formula & symmetry & system & method & remark & result \\
\hline
AgCu2Sn (0 0 1) & #63 & film thickness 8.8 Å & r2SCAN & - & density of states N(E) averaged over approximately EF ± 0.2 eV 0.280 states/eV per atom \\
HfZrSe4 (11-20) & #166 & film thickness 7.4 Å & rev-vdW-DF2 & doubtful & density of states N(E) averaged over approximately EF ± 0.2 eV 0.255 states/eV per atom \\
Fe & Fm-3m & (111) surface, 5.9 Å film & PBEsol & - & density of states N(E) averaged over approximately EF ± 0.2 eV 1.774 states/eV per atom; spin polarization P close to the Fermi level 40.36 %; largest local magnetic moment (spin contribution) 1.457 μB \\
HfZr & - & film, in (11-20) orientation,, around 10 Å in thickness & r2SCAN+SOC & doubtful & density of states N(E) averaged over approximately EF ± 0.2 eV 0.663 states/eV per atom \\
Ge3C & P63mc & (10-10) surface, 12.5 Å film & LDA & - & density of states N(E) averaged over approximately EF ± 0.2 eV 0.252 states/eV per atom \\
WHfO4 (0 1 0) & #47 & film thickness 10.3 Å & PBE & - & density of states N(E) averaged over approximately EF ± 0.2 eV 0.346 states/eV per atom \\
CoCuAl & #216 & - & r2SCAN & - & density of states N(E) averaged over approximately EF ± 0.2 eV 1.182 states/eV per atom; average band velocity magnitude at EF 2.731 10⁵ m/s; spin polarization P close to the Fermi level -65.63 %; largest local magnetic moment (spin contribution) 1.592 μB \\
NiCo2Si6 & P-3m1 & (11-20) surface, 7.5 Å film & r2SCAN & - & density of states N(E) averaged over approximately EF ± 0.2 eV 0.509 states/eV per atom \\
CoPtPdNi & P4mm & (110) surface, 7.5 Å film & PBE & - & density of states N(E) averaged over approximately EF ± 0.2 eV 1.317 states/eV per atom; spin polarization P close to the Fermi level -63.47 %; largest local magnetic moment (spin contribution) 2.068 μB \\
AuCu4Al5 (0 1 0) & #8 & film thickness 6.2 Å & PBEsol & doubtful & density of states N(E) averaged over approximately EF ± 0.2 eV 0.398 states/eV per atom \\
HfTa2NbC4 (0 1 0) & #12 & film thickness 4.8 Å & PBEsol & - & density of states N(E) averaged over approximately EF ± 0.2 eV 0.575 states/eV per atom \\
Sn2GeSi & - & film, in (010) orientation,, approximately 8 Å thick, indexed in the ordered unit cell, with As on the outermost Ge sites & r2SCAN & doubtful & density of states N(E) averaged over approximately EF ± 0.2 eV 0.460 states/eV per atom \\
Co2ZrSi2 (1 0 0) & #139 & film thickness 5.6 Å & PBEsol & - & density of states N(E) averaged over approximately EF ± 0.2 eV 1.072 states/eV per atom \\
IrCo2Ni & Pmmm & (110) surface, 6.3 Å film & PW91 & not the ground state & density of states N(E) averaged over approximately EF ± 0.2 eV 1.417 states/eV per atom; spin polarization P close to the Fermi level -35.55 %; largest local magnetic moment (spin contribution) 1.833 μB \\
TaC (11-20) & #186 & film thickness 5.1 Å & PBEsol & doubtful: the average over energy may be far from the value at the Fermi level itself, and can even change the other way & density of states N(E) averaged over approximately EF ± 0.2 eV 0.384 states/eV per atom \\
fcc Pt (1 1 0) & - & film thickness 6.9 Å & r2SCAN & - & density of states N(E) averaged over approximately EF ± 0.2 eV 1.679 states/eV per atom \\
TiVO4 (0 1 0) & #65 & film thickness 13.1 Å & r2SCAN & - & density of states N(E) averaged over approximately EF ± 0.2 eV 0.292 states/eV per atom; spin polarization P close to the Fermi level 100 %; largest local magnetic moment (spin contribution) 0.907 μB \\
rock-salt ScBi (0 0 1) & #225 & film thickness 14.9 Å & BLYP & - & density of states N(E) averaged over approximately EF ± 0.2 eV 0.166 states/eV per atom \\
TiC & - & film, in (001) orientation,, ≈11 Å thick, Ti → Nb substitution at the outermost Ti sites & PBEsol & - & density of states N(E) averaged over approximately EF ± 0.2 eV 0.229 states/eV per atom \\
Ta2ZnS4 & #164 & - & LDA+SOC & doubtful & density of states N(E) averaged over approximately EF ± 0.2 eV 0.164 states/eV per atom \\
Ti2CN & R-3m & (11-20) surface, 9.0 Å film & PBEsol & - & density of states N(E) averaged over approximately EF ± 0.2 eV 0.436 states/eV per atom \\
CrB2 & - & film, in (11-20) orientation,, ≈7 Å thick, Cr → W substitution at the outermost Cr sites & PBE & - & density of states N(E) averaged over approximately EF ± 0.2 eV 0.657 states/eV per atom; largest local magnetic moment (spin contribution) 0.000 μB \\
Ru & - & (10-10) film, about 12 Å thick, with Co for the outermost Ru & PBE & - & density of states N(E) averaged over approximately EF ± 0.2 eV 1.209 states/eV per atom; spin polarization P close to the Fermi level -7.41 %; largest local magnetic moment (spin contribution) 1.529 μB \\
Ag (1 1 1) & #225 & film thickness 12.0 Å & SCC-DFTB (tight binding) & - & density of states N(E) averaged over approximately EF ± 0.2 eV 0.355 states/eV per atom \\